First-principles data

freestanding (001)-oriented antipolar Pbca HfO₂ thin film with a thickness of 6 cation layers, indexed with a = 10.0 Å, b = 5.2 Å, c = 5.0 Å, clean slab biaxially strained by +1.5%
functional: r²SCAN+rVV10
remark: not checked against measurements; it may have no barrier to the lower form; only metastable
surface stress along the cell's 5.29 Å edge (positive if tensile): -0.46 N/m
surface stress perpendicular to the cell's 5.29 Å edge (positive if tensile): 0.11 N/m
magnitude of the shear surface stress along the cell's 5.29 Å edge: 0.00 N/m